Within r2SCAN+rVV10, a supported Al_2 cluster on bare TaC(100) (lowest-energy 2D structure, lying flat) is found to have a minimum Al–Al distance within the cluster of 2.85 Å, a distance to the nearest surface C atom of 2.01 Å, a total Bader charge of the cluster of 1.15 e, a cluster-projected net spin moment, Hirshfeld scheme of 0.0 Bohr magnetons and a cluster–substrate binding energy excluding the relaxation of the detached cluster (positive = bound) of 5.63 eV.
Within r2SCAN+rVV10, 4-atom Al nanocluster on bare Si-Co-Si-terminated CoSi2(111) (energetically best mounded or standing shape) is found to have a minimum Al–Al distance within the cluster of 2.54 Å, a distance to the nearest surface Co atom of 2.38 Å, a total Bader charge of the cluster of 2.75 e, a cluster-projected net spin moment, Hirshfeld scheme of 0.0 Bohr magnetons and a cluster–substrate binding energy excluding the relaxation of the detached cluster (positive = bound) of 8.68 eV.